First-principles data

1. AgTaO3 (R3c): r2SCAN shifted to the HSE06 gap long-wavelength refractive index 2.28, clamped-ion dielectric permittivity ε(∞) 5.22, refractive index at 589 nm 2.37, double refraction at long wavelengths 0.006, birefringence Δn at 589 nm 0.003, reciprocal dispersive power 20
2. CsLa2CuTeS3 (#63): r2SCAN+rVV10 shifted to the HSE06 gap long-wavelength refractive index 2.40, clamped-ion dielectric permittivity ε(∞) 5.76, refractive index at 589 nm 2.57, double refraction at long wavelengths 0.103, birefringence Δn at 589 nm 0.153, direct absorption edge (α = 1 μm⁻¹) 3.12 eV